tetragonal Ag₂I₄Te (I4/m, tetragonal) | SCAN+rVV10 (remark: doubtful: it includes the strain energy of another functional's geometry) | formation energy: -0.35 eV per atom
tetragonal Cu₂Li₂S₄Ti (I4̄2m, tetragonal), (001) surface, 22.5 Å thick | HISS | electron affinity: 1.72 eV
tetragonal MnPdSi₂Y (I4̄m2, tetragonal), (100) surface, 8.0 Å thick | optPBE-vdW | net magnetic moment: 0.66 μB per atom
rhombohedral C₃V₄ (R3̄m, rhombohedral), (112̄0) surface, 4.3 Å thick | DFT (PBEsol) | density of states within about 0.2 eV of the Fermi level: 0.735 states/eV per atom
orthorhombic CoNi₅ (Cmmm, orthorhombic), (010) surface, 10.4 Å thick | DFT (r2SCAN) | net magnetic moment: 0.93 μB per atom
HfNi2Si2 (I4/mmm), Sn substituting for Si, 1 in 10 | BEEF-vdW | density of states within about 0.4 eV of the Fermi level: 0.561 states/eV per atom
orthorhombic NbTaW₆ (Cmmm, orthorhombic) | HSEsol | density of states within about 0.4 eV of the Fermi level: 0.334 states/eV per atom
orthorhombic PtRh₂V (Ama2, orthorhombic) | DFT (PBEsol) | density of states within about 0.4 eV of the Fermi level: 0.808 states/eV per atom